We ran DFT (LDA) on AlSb (uniaxial [111] strain of -1%) and found that its strain energy per atom is 0.825 meV per atom and its applied uniaxial stress (σ > 0 for tension) is -0.955 GPa.
When high quartz (SiO2) (-2% equibiaxial strain in (0001)) is calculated with DFT (PBEsol), the strain energy per atom is 5.164 meV per atom and the mean in-plane stress σ_∥ (positive = tensile) is -2.789 GPa.
When GeSi3C3Sn (P3m1, no. 156) (+1.5% equibiaxial strain in (10-10)) is calculated with CHGNet 0.3.0 (machine-learned potential), the strain energy per atom is 3.747 meV per atom and the mean in-plane stress σ_∥ (positive = tensile) is 2.702 GPa.
We ran rev-vdW-DF2 on Ge2SbAsTe5 (P3m1) (+1% biaxial strain in the (0001) plane) and found that its strain energy per atom is 1.429 meV per atom and its mean in-plane stress σ_∥ (positive = tensile) is 0.802 GPa.
We ran PET-OMat-S (machine-learned potential) on Zr4Mo5Fe3 (C2/m, no. 12) (uniaxial [010] strain of +2%) and found that its strain energy per atom is 2.785 meV per atom and its applied uniaxial stress (σ > 0 for tension) is 2.786 GPa.
When Ta3NiSi4 (Pm) (-4.5% biaxial strain in the (001) plane) is calculated with RPBE, the strain energy per atom is 37.06 meV per atom and the mean in-plane stress σ_∥ (positive = tensile) is -9.855 GPa.
We ran DFT (r2SCAN) on Na2TaNbO6 (R3) (+1% biaxial strain in the (0001) plane) and found that its strain energy per atom is 1.807 meV per atom and its mean in-plane stress σ_∥ (positive = tensile) is 2.474 GPa.
We ran PBE+D3 on AlGaN2 (P4/mmm) (+1% uniaxial strain along [110]) and found that its strain energy per atom is 0.765 meV per atom and its applied uniaxial stress (σ > 0 for tension) is 2.677 GPa.